{"formula": "monoclinic ZrO2", "case": "N replacing O adjacent to Cl replacing O (NO–ClO), charge -1, spin 1/2, on the O site with 4 Zr at a mean 2.21 Å and the O site with 3 Zr at a mean 2.09 Å, about C1 symmetry, nucleus: Zr with 7 O at 2.04 to 2.31 Å, 3.27 Å from the atom with the most spin", "xc": "DD-PBE0 on HSE06 geometries", "remark": "not checked against measurements", "e²qQ/h (⁹¹Zr) [MHz]": -20.1}
{"formula": "hafnium zirconium oxide HfZrO4", "sg": "Pc", "case": "Y replacing Zr adjacent to F replacing O (YZr–FO), polar orthorhombic phase, Hf and Zr in alternate (001) planes, charge -1, spin 1/2, on the O site with 1 Hf and 2 Zr at a mean 2.11 Å, about C1 symmetry, nucleus: Zr with 7 O at 2.07 to 2.22 Å, 3.33 Å from the atom with the most spin", "xc": "HSE", "remark": "not checked against measurements; this charge is never the stable one; the sign means little, as η is near 1", "e²qQ/h (⁹¹Zr) [MHz]": 11.3, "asymmetry of the EFG tensor": 0.93}